When a single O vacancy near where Al$_{2}$O$_{3}$ meets the Ga-terminated (001) face of GaAs (0.1 Å into the amorphous Al2O3 from interface 2, the lower cation-terminated (001) face of GaAs against Al2O3, at a site bonded to 1 Al + 2 Ga) is calculated with HSE06 (remark: one site in one model; a metastable level; a lower structure may be missing; this method missed its lab check), the +2/+1 trap level above the GaAs valence band edge is 0.73 eV, the distance below the GaAs CBM of the Fermi level at which charge states +2 and +1 have equal formation energy is 0.52 eV, the thermodynamic transition level ε(+2/+1) relative to the valence band maximum of amorphous Al$_{2}$O$_{3}$ is 3.49 eV and the energy from the +2/+1 transition level up to the amorphous Al$_{2}$O$_{3}$ CBM is 1.95 eV.
When arsenic vacancy (V_As) in the vicinity of the HfO$_{2}$/GaAs(110) interface (d = 5.0 Å from interface 1 on the GaAs side, upper GaAs (110) face contacting HfO$_{2}$, 4×Ga coordination) is calculated with HSE06 (remark: one site in one model; one charge is only metastable; the defect moves or rebonds away from this site; this method missed its lab check), the -1/-2 trap level above the GaAs valence band edge is 1.27 eV, the distance below the GaAs CBM of the Fermi level at which charge states -1 and -2 have equal formation energy is -0.02 eV, the thermodynamic transition level ε(-1/-2) relative to the valence band maximum of amorphous HfO$_{2}$ is 4.70 eV and the energy from the -1/-2 transition level up to the amorphous HfO$_{2}$ CBM is 0.86 eV.